Simulation summary

Task: estimate the HSE06 result for a neutral S vacancy defect (next to 4 In) in ordered In2.5Ga0.5S4 [I-4, tetragonal] (28-site supercell, all Δμ = 0 relative to the elemental phases) (remark: doubtful: it includes the strain energy of another functional's geometry).
Answer: formation energy 0.73 eV

Task: estimate the PBEsol result for a (100)-oriented film of TiPt3 (approximately 8 Å thick).
Answer: density of states within about 0.2 eV of the Fermi level 0.866 states/eV per atom

Q: What does LDA give for a neutral Cu vacancy defect in a sheet of copper aluminium ditelluride (36 atoms per supercell) (remark: doubtful)?
A: The net spin moment of the cell is 0.000 μB and the largest spin moment on one atom is 0.000 μB.

Q: What does PBEsol give for Sn-site vanadium in MgGa2SnN4 [I-42m, tetragonal] (1 out of 4) (remark: doubtful: the moment doesn't fit the electron count, so bands are partly filled on this k-mesh)?
A: The net spin moment of the cell is 0.900 μB and the largest spin moment on one atom is 0.770 μB.